DFT results

Mg2SiO4 in Fd-3m by r²SCAN+rVV10 => ρ_calc 3.59 g cm⁻³, decomposition energy ΔE_d (compound minus competing phases) 45 meV per atom, E_coh per atom 5.92 eV atom⁻¹; vs measured: density 3.548 g/cm³ (γ-spinel)